a-Hf2P2O9 on a GaN substrate
functional: r2SCAN meta-GGA
remark: a learned potential made the glass
insulator mass density ρ: 4.50 g/cm3
high-frequency dielectric constant of the insulator: 2.61

a-Al2Mg2O5 on a GaN substrate
functional: r2SCAN meta-GGA
remark: a learned potential made the glass
insulator mass density ρ: 2.83 g/cm3
high-frequency dielectric constant of the insulator: 2.68

a-Hf2Sc2O7 on a GaN substrate
functional: r2SCAN meta-GGA
remark: a learned potential made the glass
insulator mass density ρ: 6.48 g/cm3
high-frequency dielectric constant of the insulator: 4.06

a-Al0.9In0.1O0.91N0.39 on a 4H-SiC substrate
functional: r2SCAN meta-GGA
remark: a learned potential made the glass
insulator mass density ρ: 3.40 g/cm3
high-frequency dielectric constant of the insulator: 3.40

a-Al0.6La0.4O1.5 on a 4H-SiC substrate
functional: r2SCAN meta-GGA
remark: a learned potential made the glass
insulator mass density ρ: 4.47 g/cm3
high-frequency dielectric constant of the insulator: 3.27

a-La0.6Si0.4O1.7 on a 4H-SiC substrate
functional: r2SCAN meta-GGA
remark: a learned potential made the glass
insulator mass density ρ: 4.93 g/cm3
high-frequency dielectric constant of the insulator: 3.39

a-B2Ti2O7 on a GaN substrate
functional: r2SCAN meta-GGA
remark: a learned potential made the glass
insulator mass density ρ: 2.40 g/cm3
high-frequency dielectric constant of the insulator: 3.13

amorphous Y2O3 on 4H-SiC
functional: r2SCAN meta-GGA
remark: a learned potential made the glass
insulator mass density ρ: 5.00 g/cm3
high-frequency dielectric constant of the insulator: 3.81

amorphous P0.5Zr0.5O1.37N0.59 on 4H-SiC
functional: r2SCAN meta-GGA
remark: a learned potential made the glass
insulator mass density ρ: 3.63 g/cm3
high-frequency dielectric constant of the insulator: 3.59

amorphous La0.8Al0.2O1.5 on 4H-SiC
functional: r2SCAN meta-GGA
remark: a learned potential made the glass
insulator mass density ρ: 5.61 g/cm3
high-frequency dielectric constant of the insulator: 3.91

a-La0.7Sr0.3O1.35 on a GaN substrate
functional: r2SCAN meta-GGA
remark: a learned potential made the glass
insulator mass density ρ: 5.25 g/cm3
high-frequency dielectric constant of the insulator: 3.73

amorphous Si0.7B0.3O1.85 on GaN
functional: r2SCAN meta-GGA
remark: a learned potential made the glass
insulator mass density ρ: 2.13 g/cm3
high-frequency dielectric constant of the insulator: 2.11

a-Al0.5Ta0.5O1.22N0.52 on a GaN substrate
functional: r2SCAN meta-GGA
remark: a learned potential made the glass
insulator mass density ρ: 5.92 g/cm3
high-frequency dielectric constant of the insulator: 4.11

a-Al0.5Zr0.5O1.5N0.17 on a GaN substrate
functional: r2SCAN meta-GGA
remark: a learned potential made the glass
insulator mass density ρ: 4.32 g/cm3
high-frequency dielectric constant of the insulator: 3.96

amorphous Hf2La2O7 on GaN
functional: r2SCAN meta-GGA
remark: a learned potential made the glass
insulator mass density ρ: 7.39 g/cm3
high-frequency dielectric constant of the insulator: 4.08